Simulation summary

HSE06 run on HfZrO4 in P21, W on Hf's site, an ordered alloy (remark: spin-orbit coupling matters here, and is left out; less sure for a partly filled d or f shell; a charge may not be stable; the host's gap may be too narrow) finished: (−/2−) CTL above the VBM = 5.01 eV, (−/2−) CTL below the CBM = 0.74 eV, (2−/3−) CTL above the VBM = 5.04 eV, (2−/3−) CTL below the CBM = 0.71 eV, (3−/4−) CTL above the VBM = 5.16 eV, (3−/4−) CTL below the CBM = 0.58 eV
dielectric-dependent range-separated hybrid r²SCAN run on Pt substituting for Mo in free-standing monolayer 2H-MoTe2 (remark: a charge is only barely stable; such values missed their lab check) finished: (2+/+) CTL above the VBM = 0.03 eV, (2+/+) CTL below the CBM = 1.87 eV, charge-state transition energy E(+2/+1) on the absolute vacuum scale = -5.37 eV
DD-RSH-CAM run on α-Si3N4, Be incorporated on the Si sublattice (Be_Si), 6c Wyckoff site, 4 N neighbors, mean distance 1.73 Å finished: acceptor ionization energy (0/−) = 1.52 eV, (0/−) CTL below the CBM = 5.73 eV, (−/2−) CTL above the VBM = 2.37 eV, (−/2−) CTL below the CBM = 4.88 eV
r²SCAN+rVV10 with spin–orbit coupling run on Cl on Se's site beside Cl on Se's site in the same plane in free-standing monolayer 2H-WSe2 (remark: such values missed their lab check) finished: acceptor ionization energy (0/−) = 1.37 eV, (0/−) CTL below the CBM = 0.05 eV, charge-state transition energy E(0/-1) on the absolute vacuum scale = -3.72 eV
DD-r²SCAN run on alpha-Al2O3 in R-3c, F–vacancy complex (F_O–V_O), ground-state configuration in each charge state (remark: its two charges lie on unlike sites or axes; not checked against measurements) finished: (+/0) CTL above the VBM = 7.98 eV, pressure derivative of the (+1/0) level position above the valence-band maximum = 21 meV/GPa, pressure coefficient of the depth of the (+1/0) charge transition level below the conduction band edge = 29 meV/GPa
dielectric-dependent range-separated hybrid r²SCAN run on Pb_Sn in free-standing monolayer 1T-SnS2 (remark: the defect holds the carrier little better than the perfect sheet does; one charge is never the lowest in HSE06 (negative U); such values missed their lab check) finished: (+/0) CTL above the VBM = 0.22 eV, donor ionization energy (+/0) = 3.36 eV, charge-state transition energy E(+1/0) on the absolute vacuum scale = -7.80 eV
r²SCAN+rVV10 with spin–orbit coupling run on Mo adatom defect in free-standing monolayer phosphorene (remark: the same atoms are lower as another defect; such values missed their lab check) finished: (+/0) CTL above the VBM = -0.34 eV, donor ionization energy (+/0) = 1.37 eV, charge-state transition energy E(+1/0) on the absolute vacuum scale = -5.54 eV, acceptor ionization energy (0/−) = 1.17 eV, (0/−) CTL below the CBM = -0.14 eV, charge-state transition energy E(0/-1) on the absolute vacuum scale = -4.02 eV
HSE06 run on c-Si, Au–H complex (Au_Si–H_i), N↑ − N↓ equivalent to 1 μB at q = -1 and 0 μB at q = -2 finished: (−/2−) CTL above the VBM = 1.01 eV, (−/2−) CTL below the CBM = 0.13 eV
r²SCAN+rVV10 with spin–orbit coupling run on O on B's site beside Cl on N's site in free-standing monolayer h-BN (remark: the same atoms are lower as another defect; such values missed their lab check) finished: (+/0) CTL above the VBM = 0.74 eV, charge-state transition energy E(+1/0) on the absolute vacuum scale = -5.30 eV, acceptor ionization energy (0/−) = 2.80 eV, charge-state transition energy E(0/-1) on the absolute vacuum scale = -3.24 eV
r²SCAN with HSE06 band edges + a hydrogenic model with r²SCAN's band mass run on β-Ga2O3 in C2/m, interstitial Si (Si_i) (remark: a lower state may be missing; the host's gap may be too narrow) finished: (2+/+) CTL above the VBM = 4.08 eV, (2+/+) CTL below the CBM = 0.12 eV, (+/0) CTL above the VBM = 4.17 eV, donor ionization energy (+/0) = 0.03 eV
G0W0@r²SCAN + r²SCAN relaxation energies run on anatase TiO2, interstitial Cu (Cu_i) (remark: a lower state may be missing; less sure for a partly filled d or f shell; the host's gap is unsure; a doubtful quasiparticle; not converged with the cell's size; not checked against measurements) finished: (2+/+) CTL above the VBM = 2.96 eV
HSE06 run on interstitial oxygen in amorphous indium gallium zinc oxide (In:Ga:Zn = 2:3:1), site of a peroxide dumbbell at defect charge 0, one O lying 1.94 Å from Ga and 2.12 Å from In, its partner 2.00 Å from Ga and 2.61 Å from In (remark: a learned potential made the glass; not checked against measurements, and a related check on crystals missed; one site in one model; includes a lasting rearrangement of the glass) finished: (0/2−) CTL above the VBM = 1.11 eV
r2SCAN run on InGaZnO4 in P2/m, interstitial N (N_i), ordered cation distribution, stable (not metastable) configuration for each charge state (remark: not checked against measurements) finished: (2+/0) CTL above the VBM = 0.88 eV, pressure derivative of the (+2/0) level position above the valence-band maximum = -18 meV/GPa, pressure coefficient of the depth of the (+2/0) charge transition level below the conduction band edge = 38 meV/GPa
DD-RSH-CAM run on alpha-TeO2 in P4_12_12, P incorporated on the Te sublattice (P_Te) (remark: a charge may not be stable; the host's gap may be too wide; this method missed its lab check) finished: (+/0) CTL above the VBM = 2.67 eV, donor ionization energy (+/0) = 2.26 eV, acceptor ionization energy (0/−) = 2.71 eV, (0/−) CTL below the CBM = 2.22 eV
r²SCAN+rVV10 run on silicon atom replacing molybdenum in a free-standing MoSi2N4 monolayer (remark: such values missed their lab check) finished: (+/0) CTL above the VBM = -0.06 eV, donor ionization energy (+/0) = 1.96 eV, charge-state transition energy E(+1/0) on the absolute vacuum scale = -5.53 eV, acceptor ionization energy (0/−) = 0.72 eV, (0/−) CTL below the CBM = 1.18 eV, charge-state transition energy E(0/-1) on the absolute vacuum scale = -4.75 eV
r²SCAN with HSE06 band edges run on YAG (Y3Al5O12), W incorporated on the Y sublattice (W_Y) (remark: spin-orbit coupling matters here, and is left out; less sure for a partly filled d or f shell; the host's gap may be too narrow) finished: (2+/+) CTL above the VBM = 2.96 eV, (2+/+) CTL below the CBM = 3.30 eV, (+/0) CTL above the VBM = 4.68 eV, donor ionization energy (+/0) = 1.57 eV
G0W0@r²SCAN + r²SCAN relaxation energies run on polar orthorhombic HfO2 in Pca2_1, interstitial As (As_i) (remark: a lower state may be missing; not converged with the cell's size; an unsure finite-size correction; the host's gap may be too narrow; not checked against measurements) finished: (5+/3+) CTL above the VBM = 1.89 eV
G0W0@r²SCAN + r²SCAN relaxation energies run on wurtzite GaN in P6_3mc, interstitial Ni (Ni_i) (remark: a lower state may be missing; less sure for a partly filled d or f shell; the host's gap may be too narrow; not converged with the cell's size; not checked against measurements) finished: (+/0) CTL above the VBM = 2.44 eV
HSE06 + a hydrogenic model with r²SCAN's band mass run on wurtzite InN, interstitial Cl (Cl_i) (remark: an unsure finite-size correction; a lower state may be missing; this method missed its lab check) finished: (+/0) CTL above the VBM = 0.68 eV, donor ionization energy (+/0) = 0.00 eV
G0W0@r²SCAN + r²SCAN relaxation energies run on wurtzite AlN, H incorporated on the N sublattice (H_N) (remark: a charge may not be stable; the host's gap may be too narrow; not converged with the cell's size; not checked against measurements) finished: (−/2−) CTL above the VBM = 5.60 eV
r2SCAN run on zinc-blende SiGe in F-43m, vacancy of Ge next to interstitial F, an ordered alloy, net spin 2 μB at charge -1 and 1 μB at charge -2 (remark: the spin is unsure; one charge would lose its carrier to a band; this method missed its lab check) finished: (−/2−) CTL above the VBM = 0.81 eV, (−/2−) CTL below the CBM = -0.04 eV
DD-r²SCAN run on C in Fd-3m, Y at a substitutional site (Y_C), ground-state configuration in each charge state (remark: the spin is unsure) finished: (+/0) CTL above the VBM = 1.38 eV, pressure derivative of the (+1/0) level position above the valence-band maximum = 1 meV/GPa, pressure coefficient of the depth of the (+1/0) charge transition level below the conduction band edge = 5 meV/GPa
r²SCAN with HSE06 band edges run on ZrO2 in Pca2_1, W incorporated on the Zr sublattice (W_Zr) (remark: spin-orbit coupling matters here, and is left out; less sure for a partly filled d or f shell; the carriers may be the host's own; a charge may not be stable; the host's gap may be too narrow) finished: (3−/4−) CTL above the VBM = 5.20 eV, (3−/4−) CTL below the CBM = 0.30 eV
DD-RSH-CAM run on zircon-type HfSiO4, interstitial Mo (Mo_i) (remark: a lower state may be missing; less sure for a partly filled d or f shell; an unsure finite-size correction; this method missed its lab check) finished: (6+/5+) CTL above the VBM = 1.38 eV, (6+/5+) CTL below the CBM = 7.48 eV
r²SCAN with HSE06 band edges + a polaron self-interaction correction run on GaAl7N8 in Cm, Na incorporated on the Ga sublattice (Na_Ga), ordered phase of the alloy (remark: the host's gap may be too narrow) finished: (−/2−) CTL above the VBM = 2.23 eV, (−/2−) CTL below the CBM = 3.00 eV
r²SCAN+rVV10 run on 2% biaxially compressed free-standing ML 2H-MoS2 containing one Cl_S defect (remark: such values missed their lab check) finished: (+/0) CTL above the VBM = 1.21 eV, donor ionization energy (+/0) = 0.81 eV, charge-state transition energy E(+1/0) on the absolute vacuum scale = -4.89 eV, acceptor ionization energy (0/−) = 2.13 eV, (0/−) CTL below the CBM = -0.10 eV, charge-state transition energy E(0/-1) on the absolute vacuum scale = -3.97 eV
HSE06 run on Na on In's site in free-standing monolayer InSe (remark: the defect holds the carrier little better than the perfect sheet does; the same atoms are lower as another defect; one charge is never the lowest in HSE06 (negative U); such values missed their lab check) finished: (+/0) CTL above the VBM = -0.19 eV, donor ionization energy (+/0) = 2.46 eV, charge-state transition energy E(+1/0) on the absolute vacuum scale = -6.62 eV
HSE06 run on cubic Dy2O3, B incorporated on the O sublattice (B_O) (remark: the host's gap may be too narrow; 4f levels left out) finished: acceptor ionization energy (0/−) = 4.33 eV, (0/−) CTL below the CBM = 1.14 eV
dielectric-dependent range-separated hybrid r²SCAN run on two adjacent Se vacancies on the same face of suspended single-layer 1T-PtSe2 (remark: an unsure charge correction; such values missed their lab check) finished: (2+/+) CTL above the VBM = -0.05 eV, (2+/+) CTL below the CBM = 2.53 eV, charge-state transition energy E(+2/+1) on the absolute vacuum scale = -6.50 eV
G0W0@r²SCAN + r²SCAN relaxation energies run on cubic BAs, Sb incorporated on the B sublattice (Sb_B) (remark: not converged with the cell's size; not checked against measurements) finished: (+/0) CTL above the VBM = 1.56 eV
dielectric-dependent range-separated hybrid r²SCAN run on a vacancy of W beside an adatom of H in free-standing monolayer 2H-WS2 (remark: such values missed their lab check) finished: (+/0) CTL above the VBM = 0.61 eV, donor ionization energy (+/0) = 2.32 eV, charge-state transition energy E(+1/0) on the absolute vacuum scale = -5.82 eV, acceptor ionization energy (0/−) = 1.62 eV, (0/−) CTL below the CBM = 1.31 eV, charge-state transition energy E(0/-1) on the absolute vacuum scale = -4.81 eV
HSE06 run on zinc-blende InP in F-43m, interstitial H, in its lowest form at each charge finished: (+/−) CTL above the VBM = 1.32 eV, pressure derivative of the (+1/-1) level position above the valence-band maximum = -42 meV/GPa, pressure coefficient of the depth of the (+1/-1) charge transition level below the conduction band edge = 130 meV/GPa